Computed values

## NiZn4Cu2 (space group I4/mmm, No. 139), lattice fixed to that of NiAu4Cu2
vdW-DF-cx results
density of states within about 0.2 eV of the Fermi level: 0.358 states/eV per atom
largest spin moment on one atom: 0.000 μB